With PBEsol at r2SCAN's lattice, we obtain for the Bi_Si-C_Si complex in silicon-I (charge state 0, C_3v symmetry) a mean distance from C to 3 Si neighbours (for the defect's C, 64-site cell, one k-point) of 1.948 Å.